Calculated properties

At the Boltzmann equation in r²SCAN level, PdSi64 in P-43m shows a max-to-min anisotropy ratio of the phonon thermal conductivity at 300 K from r²SCAN BTE calculations of 1.00, a lowest directional κ_L at 300 K (r2SCAN, phonon BTE) of 7.67 W/m-K, a r2SCAN Boltzmann-equation mean phonon linewidth relative to frequency at 300 K of 1.84 % and a κ_l,avg at T = 300 K (r²SCAN) of 7.67 W/m-K.

According to Boltzmann equation in r²SCAN, V5S8 in C2/m (remark: without scattering by spins) has a max-to-min anisotropy ratio of the phonon thermal conductivity at 300 K from r²SCAN BTE calculations of 1.53, a lowest directional κ_L at 300 K (r2SCAN, phonon BTE) of 5.03 W/m-K and a κ_l,avg at T = 300 K (r²SCAN) of 6.62 W/m-K.